The (100) surface of CaTaRh2 in P4/mmm (ending in CaTa over 2 Rh) was studied in r²SCAN, where its WF equals 2.85 eV. Within r²SCAN, the (101) face of HoZn₃ in Pnma, #62 (Zn-terminated, with Ho beneath) is found to have a WF of 3.71 eV. The (011) face of Hf₂TiIr₂In₃ in Amm2, #38 (HfIn-terminated, with In beneath) was studied in r²SCAN, where its WF equals 4.08 eV. The (101) surface of SrRhPt in Imma (ending in Rh over Sr) was studied in r²SCAN, where its WF equals 2.77 eV. The (111) face of L12 UIn₃ (UIn₃-terminated, with UIn₃ beneath) was studied in r²SCAN, where its WF equals 3.99 eV. The (001) face of MnFe₁₄Ga in Cmmm, #65 (terminated by 2 Fe, with 2 Fe and 4 Fe beneath) was studied in r²SCAN, where its WF equals 4.81 eV. Within r²SCAN, the (10-11) face of CaCu5-type NdPt₅ (Pt-terminated, with Pt and NdPt₂ beneath) is found to have a WF of 4.91 eV. Within r²SCAN, the (110) face of Mn₃Pd₅ in Cmmm, #65 (terminated by a half layer of MnPd, with Pd beneath) is found to have a WF of 4.19 eV. The (101) face of ZrCo₂Si₂ in I4/mmm, #139 (terminated by a half layer of Zr, with Co beneath) was studied in r²SCAN, where its WF equals 3.83 eV. The (10-12) face of YPt₂In in P6₃/mmc, #194 (Pt-terminated, with YPt beneath) was studied in r²SCAN, where its WF equals 3.80 eV. The (011) face of Ba₃Al₂SnSi in Imm2, #44 (Ba-terminated, with Si beneath) was studied in r²SCAN, where its WF equals 2.16 eV. Within r²SCAN, the (100) face of L12 CrPt₃ (terminated by 2 Pt, with CrPt beneath) is found to have a WF of 5.37 eV.